DFT results

| Compound | Space group | System | Method | Result |
|---|---|---|---|---|
| Ca2InAlSe5 | Cmc2_1 | at 300 K | r2SCAN+rVV10 | grain-interior phonon thermal conductivity parallel to a at 100 nm grain size 1.6 W m⁻¹ K⁻¹; intragrain lattice thermal conductivity along b for a grain size of 100 nm 0.48 W m⁻¹ K⁻¹; lattice thermal conductivity along the c axis within a single 100 nm grain 0.61 W m⁻¹ K⁻¹ |
| Sr2NbWN5 | Cmc2_1 | - | DFT-r2SCAN | Fröhlich coupling constant α for electrons 2.53; polaron binding energy E_pol (electron) 135 meV; effective mass of the electron polaron 2.8 m_e; hole Fröhlich parameter α_h 2.55; binding energy of the hole polaron 136 meV; hole polaron effective mass 2.8 m_e |
| Ba2InBiO | P2_1/m | at 300 K | r2SCAN+rVV10 | median speed of the phonons responsible for heat conduction along the easiest heat-flow direction 1.3 km s⁻¹; median relaxation time of heat-carrying phonons along the highest-κ direction 14 ps |
| cristobalite-type BAsO4 | I-4 | holes | r2SCAN + spin-orbit coupling | thermopower S with 1e+18 carriers/cm³ at 600 K 862 μV/K; thermopower S with 1e+19 carriers/cm³ at 600 K 664 μV/K; thermopower S with 1e+20 carriers/cm³ at 600 K 466 μV/K; thermopower S with 1e+21 carriers/cm³ at 600 K 269 μV/K |